Calculated properties

Crystal, Space group, Functional, Superconducting transition temperature from anisotropic Eliashberg theory with the r2SCAN functional [K]
NbTi₂C₃, "P3̄m1, no. 164", anisotropic Eliashberg theory in r2SCAN, 2.9
PbBa, "Cmcm, no. 63", anisotropic Eliashberg theory in r2SCAN, 0.0